Calculated properties

ScLaSi2 (No. 38) | BLYP | density of states within about 0.2 eV of the Fermi level 0.862 states/eV per atom | mean Fermi velocity 2.440 10⁵ m/s
CdZn3Se3Te (No. 156) | PET-MAD-S 1.6 (machine-learned potential) | shear modulus (Hill average) 22.85 GPa | Young's modulus (Hill average) 59.89 GPa | elastic constant C11 83.13 GPa | elastic constant C12 37.75 GPa | elastic constant C13 32.59 GPa | elastic constant C33 103.6 GPa
Li2CdBr4 (No. 111) | DFT-HSE06 | calculated band gap 4.47 eV
MoPt2 (No. 71), +0.8% biaxial strain in the (100) plane | MEAM (force field) (remark: without LO-TO splitting) | highest zone-center phonon 193 cm-1